First-principles data

At the r2SCAN level, Zr6Co2Ir (Immm, no. 71) shows a lightness (L*) of 81, an a* of -1, a CIELAB yellow-blue coordinate b* of 2 and a C* value in CIELAB color space of 2.

According to r2SCAN, CuAu2Zn (I4/mmm, no. 139) has a lightness (L*) of 91, an a* of 3, a CIELAB yellow-blue coordinate b* of 30 and a C* value in CIELAB color space of 30.

According to r2SCAN, Ti3Co2Rh (P4/mmm) has a lightness (L*) of 75, an a* of 0.00, a CIELAB yellow-blue coordinate b* of -3 and a C* value in CIELAB color space of 3.

According to r2SCAN, Li2BaAl2Ge2 (R-3m, no. 166) has a lightness (L*) of 77, an a* of 0.00, a CIELAB yellow-blue coordinate b* of 3 and a C* value in CIELAB color space of 3.

According to r2SCAN, YRhAu2 (I-4m2, no. 119) has a lightness (L*) of 79, an a* of 1, a CIELAB yellow-blue coordinate b* of 1 and a C* value in CIELAB color space of 2.

According to r2SCAN, Co3Pt (I4/mmm) has a lightness (L*) of 83, an a* of 3, a CIELAB yellow-blue coordinate b* of 0.00 and a C* value in CIELAB color space of 3.

At the r2SCAN+rVV10 level, La6Ge3TeSe2 (C2/m, no. 12) shows a lightness (L*) of 62, an a* of 1, a CIELAB yellow-blue coordinate b* of -5 and a C* value in CIELAB color space of 5.

At the r2SCAN level, α-titanium (P63/mmc, no. 194) shows a lightness (L*) of 82, an a* of 2, a CIELAB yellow-blue coordinate b* of 3 and a C* value in CIELAB color space of 4.

According to r2SCAN, La2Ir5Ge3 (Ibam, no. 72) has a lightness (L*) of 76, an a* of 2, a CIELAB yellow-blue coordinate b* of 5 and a C* value in CIELAB color space of 5.

At the r2SCAN level, Li5Au2Tl (I4/mmm, no. 139) shows a lightness (L*) of 94, an a* of -1, a CIELAB yellow-blue coordinate b* of 2 and a C* value in CIELAB color space of 2.

At the r2SCAN level, La2PtAl (Amm2) shows a lightness (L*) of 80, an a* of 0.00, a CIELAB yellow-blue coordinate b* of 6 and a C* value in CIELAB color space of 6.

According to r2SCAN, Mg2NiAu (P4/mmm, no. 123) has a lightness (L*) of 83, an a* of -2, a CIELAB yellow-blue coordinate b* of -7 and a C* value in CIELAB color space of 7.

According to r2SCAN, Ca2Ir2Sb (C2/c, no. 15) has a lightness (L*) of 71, an a* of 1, a CIELAB yellow-blue coordinate b* of -2 and a C* value in CIELAB color space of 2.

At the r2SCAN level, Sc4Cu3Ga (R-3m, no. 166) shows a lightness (L*) of 69, an a* of 4, a CIELAB yellow-blue coordinate b* of -1 and a C* value in CIELAB color space of 4.

At the r2SCAN level, NaBa2Ag2 (P4/mbm, no. 127) shows a lightness (L*) of 75, an a* of 10, a CIELAB yellow-blue coordinate b* of 2 and a C* value in CIELAB color space of 10.

According to r2SCAN, BaNiRh2 (R-3m, no. 166) has a lightness (L*) of 82, an a* of 0.00, a CIELAB yellow-blue coordinate b* of 4 and a C* value in CIELAB color space of 4.